1. V3Ga2N (P4132, No. 213): r2SCAN ΔE_f -0.69 eV atom⁻¹
2. CaTi(BO3)2 (R-3, No. 148): r2SCAN volume per atom 10.4 A^3/atom
3. Pt2CuIn (P4/mmm), (212) surface: r2SCAN E_vac − E_F 4.74 eV
4. Bi2In2Se5 (P-3m1): HSE06 theoretical band-gap energy 0.75 eV